DFT results

compound & system & method & remark & infrared intensity (per cell, field normal to the surface) [km/mol] \\
\hline
adsorbate-free α-quartz SiO2(0001) closed by ≡Si-O-Si≡ bridges & band of the Si-N stretch of N bonded to two C and Si (mixed with the symmetric N-C stretch of CH3 bonded to N; motion of the slab's own bonds; one mode per cell) at the reacting site after the step SiMe3(NMe2) → SiMe3* + NMe2*, simulation cell of 1.4 nm² & DFT-PBEsol & not checked against measurements; the product may have lower forms; less sure, as it couples to atoms that were held & 26 \\